DFT results

compound & space group & case & method & remark & result \\
\hline
arsenopyrite-type RhSb2 & - & (001) facet, d_slab = 12.0 Å & vdW-DF3-opt2 & - & computed band gap 0.0 eV \\
Ag7 Au3 & C2/m & (110) facet, d_slab = 7.8 Å & LDA & - & work function 4.5 eV \\
CdI2-type VBr2 & P-3m1 & sheet, 1 layer & r2SCAN+D3(BJ) & not the ground state & E_vac − E_VBM 5.3 eV \\
WC-type MoC & - & Pd_Mo center, 1 in every 18 substituted & r²SCAN & - & a 2.916 Å; lattice parameter c 2.815 Å; ⟨d_NN⟩ (dopant site, 6-fold coordination) 2.285 Å; volume change per atom 0.253 % \\
C8 La1 & P6/mmm & - & HISS+SOC & - & density of electronic states g(E) within roughly 0.2 eV on either side of the Fermi level 0.147 states/eV per atom \\
Cd3SSe2 & Cc & (010) surface, 12.7 Å film & OFR2 & doubtful: it includes the strain energy of another functional's geometry & surface energy γ 0.4 J/m^2 \\
Hf1 S6 Zr2 & - & free-standing 2D crystal & PBEsol & - & electron affinity χ 5.3 eV \\
TaNb2Fe8Al & P3m1 & Cu substituting for Fe (site 2 of 4), 1 in 24 & r²SCAN & - & substitutional energy 0.4 eV \\
Pb4 Se5 Sr1 & Immm & (010) facet, d_slab = 9.2 Å & r²SCAN & - & E_vac − E_VBM 4.6 eV \\
Ga2 Ir1 Sc1 & Cmcm & (110) facet, d_slab = 3.8 Å & r2SCAN+rVV10 & - & surface energy γ 1.9 J/m^2 \\
Ca2Cu4AlGe3 & C222 & Co substituting for Cu (site 2 of 3), 1 in 12 & PBEsol & - & substitutional energy 0.0 eV \\
Ge8 Nb1 Ti3 & C222 & Hf_Ti center (site 2 of 2), 1 in every 6 substituted & r2SCAN+SOC & doubtful: it includes the strain energy of another functional's geometry & substitutional energy 0.0 eV \\
Ca2Ni3CuSi2 & P3m1 & (11-20) surface, 7.9 Å film & r²SCAN & - & mean nearest-neighbour distance 2.419 Å; z_max − z_min of the slab's atomic positions 6.386 Å; minimum distance between any two atoms 2.212 Å \\
Ga3 In1 Sb4 Se4 Te8 & Pm & - & rev-vdW-DF2 & - & enthalpy of formation -0.2 eV atom⁻¹ \\
WRu3Si2 & P4/mmm & (110) surface, 8.1 Å film & rev-vdW-DF2 & doubtful: it includes the strain energy of another functional's geometry & surface energy γ 2.5 J/m^2 \\
HgSe & P42/mnm & Ag substituting for Hg, 1 in 16 & PBEsol & - & substitutional energy 0.8 eV \\